DFT results

When the gas-phase dissociation SiCl2(thf)⁻ (in loosely held pieces) → SiCl(thf)⁻ (as loosely held pieces) + Cl (thf: tetrahydrofuran) is calculated with ωB97M-V//ωB97X-D3(BJ) (remark: not checked against measurements), the energy change on dissociation at 0 K is 4.52 eV.
When the reaction Si-O + H2O → Si-OH + H-O of one molecule with one Si-O bond in normal-density amorphous SiO$_2$ generated by bond switching (single typical site: bond length 1.61 Å, Si under attack with 4 O neighbors, departing O with 2 Si neighbors and a bond angle of 166°) is calculated with r²SCAN+rVV10 (remark: not checked against measurements; the glass is a bond-switching model), the reactant complex energy with respect to the isolated molecule and the empty glass is -0.41 eV.